Simulation summary

DFT (PBEsol) run on rhombohedral ScAlNAs (R3m) finished: DOS near EF (about ±0.2 eV) = 0.235 states/eV per atom
DFT (r2SCAN) run on tetragonal ZnNi2Ga (P4/mmm) finished: cell volume per atom = 11.7 A^3/atom
MACE-MPA-0 (machine-learned potential) run on rhombohedral ordered Hg0.2Zn0.8Te (R3m) finished: lowest ω_opt(Γ) (< 0 if imaginary) = 22.83 cm^-1
SevenNet-l3i5 (machine-learned potential) run on SrGeSO6 (P312) finished: incompressibility = 115 GPa
EAM (force field) run on orthorhombic Pt4AgTi5 (Pmmm) finished: Debye temperature from elastic constants = 225.5 K
DFT (PBEsol) run on PdSnS2 (R-3m), on the lattice of PdSnSe2 finished: average nearest-neighbour interatomic distance = 2.686 Å, avg. NN distance at the S site (6 neighbors) = 2.757 Å
DFT (r2SCAN) run on monoclinic AgAlTe2O8 (C2/m) finished: direction-averaged hole mass mh (harmonic mean) = 2.924 m_e
hybrid DFT (HSE06) run on monoclinic ZrTiAs2O (C2/m) finished: calculated band gap = 0.00 eV
PET-OMat-S (machine-learned potential) run on tetragonal ordered Cs0.5Na0.5MgP (P4mm) finished: elastic stiffness c44 = 4.18 GPa, Poisson's ratio νH in the Hill approximation = 0.272, vL (polycrystal) = 3.675 km s⁻¹, S-wave velocity of the polycrystalline material = 2.058 km s⁻¹, Debye temperature from elastic constants = 225.6 K
vdW-DF3-opt1 run on cubic BaWF6 (Fm-3m), +1% [001] uniaxial strain finished: cell volume per atom = 23.7 A^3/atom
HSE12 run on rhombohedral Ca2AsPS6 (R3), -0.5% equibiaxial strain in (0001) finished: calculated Eg (direct) = 3.876 eV
HSE03 run on tetragonal Ca2FeO2F2 (I4/mmm) finished: cell volume per atom = 13.1 A^3/atom